Crystal & Space group & Functional & Remark & E$_{form}$ [eV per atom] \\
\hline
orthorhombic Ni$_2$YB$_2$ & Fddd & hybrid DFT (HSE06) & doubtful: it includes the strain energy of another functional's geometry & -0.39 \\